[dielectric-dependent PBE0] TiN0.36O1.45/GaAs stack (remark: a learned potential made the glass; this method failed its lab check): computed band-gap energy of the gate insulator = 3.437 eV
[r²SCAN+rVV10 with HSE06 band edges] cubic HfO2(110) deposited on BiGaO3(001): ΔE_v (HfO2 relative to BiGaO3) = -0.48 eV, ΔE_c (HfO2 relative to BiGaO3) = 2.01 eV
[r²SCAN+rVV10] Nb3Te(100) deposited on Ba2HfS4(001) (remark: this method failed a lab check: work of separation): separation work = 1.22 J m⁻²
[HSE06+SOC] In0.875Al0.125Sb/Cd0.625Mg0.375Se0.125Te0.875 on InSb(110) (remark: this method failed a lab check: barrier for electrons): ΔE_c (Cd0.625Mg0.375Se0.125Te0.875 relative to In0.875Al0.125Sb) = 0.500 eV
[r²SCAN+rVV10 with HSE06 band edges] Amm2 BaTiO3(100) on F-43m HfPdSn(100): ΔE_v (BaTiO3 relative to HfPdSn) = -3.41 eV, ΔE_c (BaTiO3 relative to HfPdSn) = -0.47 eV
[r²SCAN with HSE06 band edges] crystalline Hf3ZrN4/HfO2 stack, with 4.5 O/nm² at the interface (remark: a learned potential made the glass; doubtful): hole injection barrier = 4.104 eV
[r²SCAN+rVV10] Pm-3m BaMoO3(110) on I-42d CuBSe2(101) (remark: this method failed a lab check: work of separation): separation work = 1.07 J m⁻²
[a dielectric-dependent hybrid+SOC] AgNbO3/KSb0.75Ta0.25O3 grown on SrTiO3(001): ΔE_v (AgNbO3 relative to KSb0.75Ta0.25O3) = 1.442 eV, computed bandgap of AgNbO3 = 2.178 eV, computed bandgap of KSb0.75Ta0.25O3 = 3.582 eV
[r²SCAN+rVV10 with HSE06 band edges] PrSF(001) deposited on Pb2OClF(010) (remark: 4f levels left out): ΔE_v (PrSF relative to Pb2OClF) = 0.51 eV, ΔE_c (PrSF relative to Pb2OClF) = -0.75 eV
[dielectric-dependent PBE0] amorphous HfTiO4 on 4H-SiC (remark: a learned potential made the glass): computed band-gap energy of the gate insulator = 5.131 eV
[r²SCAN+rVV10] Pd(111) on V2C(110) (ζ-Fe2N structure) (remark: this method failed its lab check): ideal work of separation (W_sep) = 4.47 J m⁻², work of adhesion (limited to the metal's work of cohesion) = 3.78 J m⁻², equilibrium contact angle = 0 deg
[r2SCAN] Mg2Y/InAlP2(110) Schottky junction: interface energy per unit area = -0.73 J m⁻²
[r2SCAN] Si in place of Ga at the interface of NiAl(001) on GaAs(001), 1.56×10¹⁴ per cm² (remark: a lone dopant may differ; an idealized interface; this method failed its lab check on Si and Ge): energy change on moving the impurity from the main interface site to the Ga site in the bulk of GaAs = 0.76 eV, E(Ga site, 6th atomic layer of GaAs) − E(main interface site) = 0.53 eV, energy with respect to the main interfacial site when substituting for gallium in the fourth atomic layer of GaAs = 0.29 eV, energy for Ga-site substitution in the second GaAs atomic layer with respect to the main interfacial site = 0.00 eV
[r²SCAN+rVV10] tetragonal GeO2(101) deposited on ZnTiO3(0001): separation work = 0.77 J m⁻², shortest nearest-neighbor distance across the interface = 2.08 Å, potential step due to the interface dipole = -0.63 eV
[r²SCAN with HSE06 band edges] crystalline Zr on amorphous Al2O3 (remark: a learned potential made the glass; doubtful): hole injection barrier = 4.629 eV
[r²SCAN+rVV10] Fd-3m TiW(100) [bcc (100)] on P3221 SiO2(01-11): shortest nearest-neighbor distance across the interface = 1.95 Å